SrCaAu2Ga2 (P-3m1) by AM05 (remark: doubtful: it includes the strain energy of another functional's geometry) -> formation energy from the elements -0.65 eV atom⁻¹
Sr2BiCl (R-3m) by BEEF-vdW -> formation energy from the elements -1.51 eV atom⁻¹
KCN (Pnma) by r²SCAN+D4 -> formation energy from the elements -0.32 eV atom⁻¹ [experiment: KCN (Fm-3m): formation enthalpy = -0.387 eV/atom (298 K)]
PbGe4SiN8 (R3m) by PET-OMat-S (machine-learned potential) -> formation energy from the elements 0.18 eV atom⁻¹
WNbZrSnS8 (P-1) by SevenNet-l3i5 (machine-learned potential) -> formation energy from the elements -0.80 eV atom⁻¹
CsScS2 (P-3m1) by LDA -> formation energy from the elements -2.05 eV atom⁻¹
TaTiB4 (Pmma), SL with (m, n) = (2, 2) by r²SCAN -> formation energy from the elements -0.94 eV atom⁻¹
Al2Se2Te (I4_1md) by HSE06 -> formation energy from the elements -0.88 eV atom⁻¹
Sc2TaTi3Fe6 (I4mm) by r²SCAN+rVV10 -> formation energy from the elements -0.12 eV atom⁻¹
BiSb3Se6 (Pm) by r²SCAN+D3(BJ)+SOC -> formation energy from the elements -0.28 eV atom⁻¹
Sn2Sc2S5 (P-3m1) by LDA -> formation energy from the elements -1.32 eV atom⁻¹
In3GaS2Te4 (P1) by PET-OMat-S (machine-learned potential) -> formation energy from the elements -0.40 eV atom⁻¹
MgRh2PdB (P4/mmm) by SevenNet-l3i5 (machine-learned potential) -> formation energy from the elements -0.43 eV atom⁻¹
Na2HgSiS2Se2 (Fmm2) by PET-MAD-S 1.6+D3(BJ) (machine-learned potential) -> formation energy from the elements -0.87 eV atom⁻¹
TiCu2Al (Fm-3m) by optB88-vdW -> formation energy from the elements -0.32 eV atom⁻¹
V4Pt (R-3m) by AM05 -> formation energy from the elements -0.29 eV atom⁻¹